Calculated properties

## Pd3InSn2 intermetallic in P-6m2
r2SCAN results
remark: doubtful
energy measured from that of the P6/mmm ordering with an unlike-pair fraction of 60%: 57.56 meV per atom

## ruthenium gallium germanide Ru3GaGe2 in P-6m2
HSE06 results
remark: doubtful: it includes the strain energy of another functional's geometry
energy measured from that of the P6/mmm ordering with an unlike-pair fraction of 60%: 104.7 meV per atom